{"compound": "HBr adsorbed at aminated monoclinic HfO2(001) (bridging NH2: 3.8 nm⁻², bridging OH: 3.8 nm⁻²)", "system": "adsorbed as the whole molecule, 0.95 per square nanometre", "method": "r2SCAN+rVV10", "remark": "not checked against measurements; the surface is metastable, as it has a lower form; at best metastable, as a reacted form is lower in r2SCAN+rVV10", "adsorbate binding energy Eb (more negative = stronger binding) [eV]": -0.40}
{"compound": "ZrCp(NMe2)3 adsorbed on Si(100)-(2×1), with one OH and one H on each dimer, and every OH on the same side of the row", "system": "adsorbed as the whole molecule, 0.85 per square nanometre", "method": "rev-vdW-DF2//r2SCAN+rVV10", "remark": "not checked against measurements; at best metastable, as a reacted form is lower in r2SCAN+rVV10", "adsorbate binding energy Eb (more negative = stronger binding) [eV]": -1.00}